DFT results

compound, symmetry, theory, remark, formation energy per atom [eV per atom]
NaLiBe2Sb2, P-3m1, RPA@r2SCAN, doubtful: it includes the strain energy of another functional's geometry, -0.3
Ge6S5Se, C2/m, DFT-PBEsol, -, -0.3
Sc4Ti2MgZnN2, I4/mmm, optB88-vdW, doubtful: it includes the strain energy of another functional's geometry, -0.9
Y6Al2C, Fm-3m, SevenNet-l3i5 (machine-learned potential), -, -0.4